Simulation summary

[r2SCAN + spin-orbit coupling] K2NiF4-type potassium tetrafluorozincate, holes: thermopower at 600 K for a doping level of 1e+18 cm⁻³ = 683 uV/K, thermopower at 600 K for a doping level of 1e+19 cm⁻³ = 485 uV/K, thermopower at 600 K for a doping level of 1e+20 cm⁻³ = 291 uV/K, thermopower at 600 K for a doping level of 1e+21 cm⁻³ = 141 uV/K
[r2SCAN + spin-orbit coupling] silver selenide in Pnma, orthorhombic, holes (remark: The undoped crystal's own electrons and holes change the coefficient by 10 μV/K or more up to 10¹⁹ per cm³ at 300 K, up to 10²⁰ at 600 K and up to 10²⁰ at 900 K, and the second set's often at heavier doping and lower temperature too. Those values hang on the gap, and on giving electrons and holes the same relaxation time. r2SCAN usually makes a gap too narrow. HSE06 gives these bands a gap of 0.28 eV): thermopower at 900 K for a doping level of 1e+18 cm⁻³ = 16 uV/K, thermopower at 900 K for a doping level of 1e+19 cm⁻³ = 26 uV/K, thermopower at 900 K for a doping level of 1e+20 cm⁻³ = 112 uV/K, thermopower at 900 K for a doping level of 1e+21 cm⁻³ = 145 uV/K
[r2SCAN] manganese hexacyanoosmate(II) in P-31m, trigonal (remark: without LO-TO splitting): highest-frequency Γ mode without LO–TO splitting = 2150 cm⁻¹
[r2SCAN] strontium nitride bromide in R-3m, rhombohedral (remark: without LO-TO splitting): highest-frequency Γ mode without LO–TO splitting = 378 cm⁻¹
[HSE06 + spin-orbit coupling] CaBaSiS4 in P21/m, monoclinic, holes: peak τ-scaled power factor σS²/τ at 300 K = 9.5 ×10¹⁰ W/(m K² s), peak τ-scaled power factor σS²/τ at 600 K = 19 ×10¹⁰ W/(m K² s), peak τ-scaled power factor σS²/τ at 900 K = 29 ×10¹⁰ W/(m K² s)
[r2SCAN] ZnRhY in Pnma, orthorhombic: a-axis resistivity at 300 K = 28 micro-ohm cm, 300 K resistivity in the b direction = 22 micro-ohm cm, c-axis resistivity at 300 K = 52 micro-ohm cm
[r2SCAN+rVV10] Ca3Te2Se in Immm: specific heat capacity at constant volume c_V (T = 298 K) = 0.317 J/g·K
[r2SCAN] MnZnSr2O2S2 in P3m1, trigonal: rms atomic displacement of strontium per Cartesian direction at 298 K = 0.098 Å, rms atomic displacement of zinc per Cartesian direction at 298 K = 0.106 Å, rms atomic displacement of manganese per Cartesian direction at 298 K = 0.104 Å, rms atomic displacement of oxygen per Cartesian direction at 298 K = 0.099 Å, rms atomic displacement of sulfur per Cartesian direction at 298 K = 0.098 Å
[r2SCAN] hexagonal diamond Si in P63/mmc: energy above the hull (EAH) = 13 meV/atom, cohesion energy = 4.65 eV/atom, density = 2.31 g/cm³ [measured: Si (Fd-3m): cohesive energy = 4.63 eV per atom (0 K); Si (cubic, Fd-3m): density = 2.328 g/cm³ (300 K)]
[r2SCAN + spin-orbit coupling] ZnCu2SiSe2S2 in C2, monoclinic, electrons: thermopower at 300 K for a doping level of 1e+18 cm⁻³ = -282 uV/K, thermopower at 300 K for a doping level of 1e+19 cm⁻³ = -114 uV/K, thermopower at 300 K for a doping level of 1e+20 cm⁻³ = -43 uV/K
[r2SCAN] CsNa2Be6B5O15 in C2, monoclinic (remark: signs depend on the cell's orientation): 22 component of the linear electro-optic tensor r = -0.32 pm/V, 43 component of the linear electro-optic tensor r = 0.27 pm/V, 32 component of the linear electro-optic tensor r = 0.22 pm/V, 61 component of the linear electro-optic tensor r = -0.21 pm/V, 63 component of the linear electro-optic tensor r = 0.16 pm/V, 52 component of the linear electro-optic tensor r = 0.14 pm/V
[r2SCAN + spin-orbit coupling] YMgInS4 in Imma, electrons: thermopower at 300 K for a doping level of 1e+18 cm⁻³ = -301 uV/K, thermopower at 300 K for a doping level of 1e+19 cm⁻³ = -127 uV/K, thermopower at 300 K for a doping level of 1e+20 cm⁻³ = -35 uV/K